Q: What does DFT-r2SCAN give for a neutral Ni vacancy in MoPtNi2 in I4/mmm (supercell of 32 atoms)?
A: The mean outward shift of the defect site's first shell of neighbours is -0.025 Å and the largest shift of a host atom is 0.070 Å.

Q: What does DFT-r2SCAN give for a neutral Ca vacancy in CaCoGa6 in P4/mmm (32-atom cell)?
A: The mean outward shift of the defect site's first shell of neighbours is -0.037 Å and the largest shift of a host atom is 0.170 Å.

Q: What does DFT-r2SCAN give for a neutral O vacancy (next to 4 Cu) in Cu5ZnO8 in F-43m (28-atom cell)?
A: The mean outward shift of the defect site's first shell of neighbours is 0.133 Å and the largest shift of a host atom is 0.472 Å.

Task: estimate the DFT-r2SCAN result for a neutral Zr vacancy in Zr3Co2PdAl3 in P31m (27-atom cell).
Answer: mean outward shift of the defect site's first shell of neighbours -0.072 Å and largest shift of a host atom 0.662 Å

Q: What does DFT-r2SCAN give for a neutral Zn vacancy in Sr2AgZn in P4/mmm (supercell of 32 atoms)?
A: The mean outward shift of the defect site's first shell of neighbours is 0.025 Å and the largest shift of a host atom is 0.026 Å.

Q: What does DFT-r2SCAN give for a neutral Al vacancy (9-fold site) in Ti6Rh7Al16 in Fm-3m (supercell of 29 atoms)?
A: The mean outward shift of the defect site's first shell of neighbours is -0.023 Å and the largest shift of a host atom is 0.126 Å.

Task: estimate the DFT-r2SCAN result for a neutral Y-on-Mg antisite defect (site 1 of 3) in CaMg5Y4 in P4/mmm (supercell of 40 atoms).
Answer: mean outward shift of the defect site's first shell of neighbours 0.104 Å and largest shift of a host atom 0.125 Å

Task: estimate the DFT-HSE06 result for a neutral S vacancy in LiNiSO4F in P-1 (32-atom cell).
Answer: mean outward shift of the defect site's first shell of neighbours -0.220 Å and largest shift of a host atom 1.618 Å

Q: What does r2SCAN+rVV10 give for a neutral Ge vacancy (site 2 of 2) in SnGe2Te3 in P3m1 (supercell of 24 atoms)?
A: The mean outward shift of the defect site's first shell of neighbours is 0.020 Å and the largest shift of a host atom is 0.372 Å.

Q: What does DFT-r2SCAN give for a neutral Ag vacancy in CaPd2Ag4 in I4/mmm (supercell of 28 atoms)?
A: The mean outward shift of the defect site's first shell of neighbours is -0.142 Å and the largest shift of a host atom is 1.198 Å.

Task: estimate the DFT-r2SCAN result for a neutral Mg vacancy in RbMgAuTe2 in C2/m (supercell of 30 atoms).
Answer: mean outward shift of the defect site's first shell of neighbours -0.176 Å and largest shift of a host atom 0.814 Å

Q: What does DFT-PBEsol give for a neutral Ba vacancy in Ba3Bi4O12 in Im-3 (supercell of 38 atoms)?
A: The mean outward shift of the defect site's first shell of neighbours is 0.212 Å and the largest shift of a host atom is 0.348 Å.

Task: estimate the DFT-r2SCAN result for a neutral Se vacancy (site 4 of 5) in Sn2BiSbSe5 in Cm (supercell of 36 atoms).
Answer: mean outward shift of the defect site's first shell of neighbours -0.125 Å and largest shift of a host atom 0.635 Å

Task: estimate the DFT-r2SCAN result for a neutral As vacancy in LaRu2SiAs in I4mm (supercell of 25 atoms).
Answer: mean outward shift of the defect site's first shell of neighbours 0.003 Å and largest shift of a host atom 0.068 Å

Q: What does DFT-r2SCAN give for a neutral Ta-on-Nb antisite defect in Ta8Nb2C5 in P-1 (supercell of 30 atoms)?
A: The mean outward shift of the defect site's first shell of neighbours is -0.011 Å and the largest shift of a host atom is 0.011 Å.

Task: estimate the DFT-PBEsol result for a neutral O vacancy in Ra2VNbO6 in Fm-3m (supercell of 30 atoms) (remark: not the ground state).
Answer: mean outward shift of the defect site's first shell of neighbours 0.092 Å and largest shift of a host atom 0.141 Å

Q: What does DFT-PBEsol give for a neutral Sc vacancy (12-fold site) in Sc2Co12P7 in P-6 (42-atom cell)?
A: The mean outward shift of the defect site's first shell of neighbours is -0.021 Å and the largest shift of a host atom is 0.059 Å.

Q: What does DFT-r2SCAN give for a neutral In vacancy (site 2 of 2) in Au12AgIn3 in Amm2 (supercell of 32 atoms)?
A: The mean outward shift of the defect site's first shell of neighbours is -0.060 Å and the largest shift of a host atom is 0.123 Å.

Task: estimate the DFT-PBEsol result for a neutral Co-on-In antisite defect in CoNiInSb in Pmma (supercell of 32 atoms).
Answer: mean outward shift of the defect site's first shell of neighbours -0.167 Å and largest shift of a host atom 0.183 Å

Q: What does DFT-r2SCAN give for a neutral Au vacancy (14-fold site) in MgYAu4Al2 in R-3m (32-atom cell)?
A: The mean outward shift of the defect site's first shell of neighbours is -0.052 Å and the largest shift of a host atom is 0.205 Å.

Q: What does DFT-r2SCAN give for a neutral Ga vacancy (site 5 of 8) in Ga8P5Sb3 in Pm (32-atom cell)?
A: The mean outward shift of the defect site's first shell of neighbours is -0.158 Å and the largest shift of a host atom is 0.397 Å.

Q: What does DFT-PBEsol give for a neutral Y-on-In antisite in InYAl2N4 in P3m1 (under +3% of biaxial strain in the (0001) plane (on the ordered crystal's own axes), 32-atom cell)?
A: The mean outward shift of the defect site's first shell of neighbours is 0.053 Å and the largest shift of a host atom is 0.116 Å.

Q: What does DFT-HSE06 give for a neutral Nb vacancy in Rb3NbSe3Te in R3m (supercell of 32 atoms)?
A: The mean outward shift of the defect site's first shell of neighbours is -0.499 Å and the largest shift of a host atom is 2.405 Å.

Q: What does DFT-r2SCAN give for a neutral As vacancy (site 2 of 2) in Ga5N2PAs2 in Cm (supercell of 30 atoms)?
A: The mean outward shift of the defect site's first shell of neighbours is -0.297 Å and the largest shift of a host atom is 0.392 Å.

Task: estimate the DFT-r2SCAN result for a neutral In-on-Al antisite defect (site 2 of 2) in ScIn2Al2N5 in Cm (supercell of 30 atoms).
Answer: mean outward shift of the defect site's first shell of neighbours 0.128 Å and largest shift of a host atom 0.164 Å

Task: estimate the DFT-r2SCAN result for a neutral Cs vacancy in Cs2CdNiF6 in Fm-3m (supercell of 30 atoms) (remark: not the ground state).
Answer: mean outward shift of the defect site's first shell of neighbours 0.024 Å and largest shift of a host atom 0.104 Å

Q: What does DFT-r2SCAN give for a neutral Mg-on-Sc antisite defect in Mg2Sc6N in Fm-3m (supercell of 36 atoms)?
A: The mean outward shift of the defect site's first shell of neighbours is -0.009 Å and the largest shift of a host atom is 0.022 Å.

Task: estimate the DFT-r2SCAN result for a neutral Ir vacancy (site 1 of 3) in Ca2Ir4Ga3Sn in P-4m2 (supercell of 30 atoms).
Answer: mean outward shift of the defect site's first shell of neighbours -0.088 Å and largest shift of a host atom 0.102 Å

Q: What does DFT-r2SCAN give for a neutral Zn vacancy (site 2 of 2) in CdZn3Se2Te2 in Amm2 (supercell of 32 atoms)?
A: The mean outward shift of the defect site's first shell of neighbours is -0.094 Å and the largest shift of a host atom is 0.401 Å.

Q: What does DFT-r2SCAN give for a neutral Cd vacancy (site 2 of 3) in Cd3Hg3Se2Te4 in P1 (supercell of 24 atoms)?
A: The mean outward shift of the defect site's first shell of neighbours is -0.032 Å and the largest shift of a host atom is 0.933 Å.

Q: What does DFT-r2SCAN give for a neutral Tl-on-Fr antisite defect in FrTl2Cl3 in I4/mmm (supercell of 30 atoms)?
A: The mean outward shift of the defect site's first shell of neighbours is -0.192 Å and the largest shift of a host atom is 0.245 Å.

Q: What does DFT-r2SCAN give for a neutral Br vacancy in RbBrCl2 in P63/mmc (supercell of 32 atoms)?
A: The mean outward shift of the defect site's first shell of neighbours is 0.080 Å and the largest shift of a host atom is 0.139 Å.